DFT results

The etch step (*O)3Si(CH3) + HF(g) + H2O(g) → (*O)2SiF(CH3) + *OH + H2O(g) (HF breaking the Si-O back bond, with H2O as the proton's relay) on amorphous SiO2 with 4.1 Si-CH3 per nm² (at the Si that starts bonded to O at 1.62, O at 1.64, O at 1.67 and C at 1.85 Å, whose 1.62 Å bond breaks, 1.45 nm² cell) was studied in HSE06-D3(BJ)//r2SCAN+rVV10 (remark: r2SCAN+rVV10 missed its lab check on barriers; may include the release of crowding strain; one patch of a glass that a learned potential made; one site of one small amorphous model), where its activation energy Ea with respect to the adsorbed reactant state equals 1.04 eV, its transition state energy ETS referenced to the free reactants equals 0.00 eV and its backward activation energy Ea,b (adsorbed products as reference) equals 0.58 eV.

The reaction SiMe2(nBu)(NMe2) → C8H20NSi* + H* (by C-H scission; SiMe2(nBu)(NMe2) = butyl(dimethylamino)dimethylsilane) on bare Ru(0001) surface (1.01 nm² surface unit cell) was studied in RPBE//r2SCAN+rVV10 (remark: r2SCAN+rVV10 missed its lab check on barriers; crowded by its periodic images), where its reaction barrier from the adsorbed state equals 0.59 eV and its ΔETS (vs. separated reactants) equals 1.57 eV.

Within HSE06-D3(BJ)//r2SCAN+rVV10 with a ωB97M-V cluster correction, the etch step (*Si)2GeCl2 + Cl2(g) → (*Si)GeCl3 + *SiCl (Cl2 breaking the Ge-Si back bond; once the site has reacted with 1 Cl2) on Si0.5Ge0.5(100)-(2×1), with one Cl on each dimer atom (at a site where one Ge atom starts bonded to Cl at 2.14, Cl at 2.24, Si at 2.37, Si at 2.46 Å, 1.22 nm² cell) (remark: r2SCAN+rVV10 missed its lab check on barriers; a lower path may exist; includes the strain of a crowded layer; one random arrangement of the alloy) is found to have an energy barrier from the adsorbed state of 0.98 eV, an apparent activation barrier relative to the separated reactants of 0.75 eV, a reverse barrier of 3.26 eV and an Ea,overall (largest rise from any state to a later one) of 0.98 eV.

The reaction Sb (adatom) + Si (top layer) → Sb (top layer) + Si (adatom) (an adatom's exchange into the top layer) on clean Si(001)-(2×1) surface, εxx = εyy = −3.0% (surface cell area 2.22 nm²) was studied in r2SCAN+rVV10 (remark: not checked against measurements), where its activation energy barrier (Ea) equals 1.19 eV and its reverse barrier equals 1.31 eV.

Within r2SCAN+rVV10, the reaction SiHCl3(g) → SiCl3* + H* (dissociative adsorption) at two top atoms that surface each other across a trough (bare Si and bare Si) on H-terminated Si(110) except at the reaction site (surface cell area 1.25 nm²) (remark: this method missed its lab check on barriers) is found to have an energy barrier measured from the adsorbed state of 0.25 eV, a relative energy of the transition state (zero = separated reactants) of -0.06 eV, a reverse barrier of 2.24 eV and an Ea,overall (largest energy increase from any state to a later one) of 0.25 eV.

Within optB88-vdW//r2SCAN+rVV10, the reaction thiophene → C4H4S* (with its ring open) on pristine (100) surface of TiN (1.16 nm² surface unit cell) (remark: r2SCAN+rVV10 missed its lab check on barriers) is found to have a reaction barrier from the adsorbed state of 0.80 eV and a ΔETS (vs. separated reactants) of -0.26 eV.

Within rev-vdW-DF2//r2SCAN+rVV10, the reaction MoOF4 → MoOF3* + F* on amorphous TiO2 with 4.1 OH/nm² (1.46 nm² surface unit cell) (remark: r2SCAN+rVV10 missed its lab check on barriers; a lower path may exist; one patch of a glass that a learned potential made) is found to have a reaction barrier from the adsorbed state of 0.61 eV and a ΔETS (vs. separated reactants) of -0.51 eV.

Within r2SCAN+rVV10, the ligand transfer F* + SiCl3(CH3) → Cl* + SiFCl2(CH3), which hands Cl to the added Al atom (originally bonded to 5 F) on α-AlF3(01-12) with one extra AlF3 formula unit (surface unit cell of 1.92 nm²) (remark: this method missed its lab check on barriers; a lower path may exist; the barrier may be largely the molecule's release from another site) is found to have an energy barrier from the adsorbed state of 1.59 eV, an apparent activation barrier relative to the separated reactants of 0.77 eV, a transition-state energy relative to the adsorbed products of 2.12 eV and an overall barrier including desorption (largest rise from any state to a later one) of 1.59 eV.

Within ωB97M-V//r2SCAN+rVV10, the reaction N-H* + Ru(tmm)(CO)3 → N-Ru(CO)3(tmm·H)* (Ru(tmm)(CO)3 = tricarbonyl(trimethylenemethane)ruthenium) on a-Si2N2O (NH2: 1.7 nm⁻², OH: 3.4 nm⁻², NH: 3.4 nm⁻²) (1.18 nm² surface unit cell) (remark: r2SCAN+rVV10 missed its lab check on barriers; a lower path may exist; its edge-sharing tetrahedra may be unusually reactive; one patch of a glass that a learned potential made; the slab has a lower form) is found to have a reaction barrier from the adsorbed state of 1.77 eV and a ΔETS (vs. separated reactants) of 1.00 eV.

Within ωB97M-V//r2SCAN+rVV10, the reaction O-H* + WF6 → O-WF5* + HF (first ligand exchange) on hydroxylated monoclinic HfO2(-111), with 2.3 terminal OH and 2.3 bridging OH per nm² (1.31 nm² cell) (remark: r2SCAN+rVV10 missed its lab check on barriers; other bonds change too; the saddle covers only part of the step) is found to have an energy barrier measured from the adsorbed state of 1.15 eV, a relative energy of the transition state (zero = separated reactants) of -1.71 eV and an energy barrier of the reverse surface reaction, from adsorbed products of 0.49 eV.

Within ωB97M-V//r2SCAN+rVV10, the ligand transfer F* + AlH(CH3)2 → H* + AlF(CH3)2, which hands H to a top Al atom (originally bonded to 2 O and 2 F) on amorphous Al2O3 (7.2 F nm⁻²) (surface unit cell of 1.11 nm²) (remark: r2SCAN+rVV10 missed its lab check on barriers; no saddle was found; one patch of a glass that a learned potential made; the barrier may be largely the molecule's release from another site; the surface is metastable, as it has a lower form) is found to have an energy barrier from the adsorbed state of 1.62 eV.

Within optB88-vdW//r2SCAN+rVV10, the reaction Mo(C6H6)2 → C12H11Mo* + H* (by C-H scission) at a full inhibitor layer of butanethiol (bound by BuSH → C4H9S* + ½ H2; 5.9 per nm²), less one molecule per cell, on bare Mo(110) surface (1.54 nm² surface unit cell) (remark: not checked against measurements; a spectator ligand has slipped on or left its metal) is found to have a reaction barrier from the adsorbed state of 3.38 eV.

The reaction Cl* + aniline → NHPh* + HCl on β-Si3N4(0001) surface with 6.0 Cl atoms and 6.0 NH groups per nm² (1.50 nm² surface unit cell) was studied in r2SCAN+rVV10 (remark: this method missed its lab check on barriers), where its reaction barrier from the adsorbed state equals 1.76 eV and its ΔETS (vs. separated reactants) equals 1.34 eV.

Within rev-vdW-DF2//r2SCAN+rVV10, the reaction Al(CH3)3(g) + H* → Al(CH3)2* + CH4(g) (exchange with a surface group; the molecule's C atom bonds to the surface group's H atom, and the rest of the molecule stays on the surface) at a surface N adatom on H-covered GaN(0001) surface with (2×2) periodicity and N adatoms (surface cell area 1.05 nm²) (remark: not checked against measurements; a lower path may exist) is found to have an energy barrier measured from the adsorbed state of 0.85 eV, a relative energy of the transition state (zero = separated reactants) of 0.05 eV, an energy barrier of the reverse surface reaction, from adsorbed products of 1.48 eV and an overall energy barrier including desorption (largest rise from any state to a later one) of 0.85 eV.

Within rev-vdW-DF2//r2SCAN+rVV10, the reaction O-Zr(NMe2)3* → O-Zr(NMe2)(NMeCH2)* + HNMe2 (hydrogen transfer between ligands; following O-H* + Zr(NMe2)4 → O-Zr(NMe2)3* + HNMe2; the grafted Zr is bonded to two O of the surface) on m-ZrO2(-111) surface hydroxylated with 4.5 bridge-bonded OH per nm² (surface cell area 1.33 nm²) (remark: not checked against measurements) is found to have an activation energy barrier (Ea) of 1.52 eV, an energy barrier of the reverse surface reaction, from adsorbed products of 0.57 eV and an overall energy barrier including desorption (largest rise from any state to a later one) of 2.10 eV.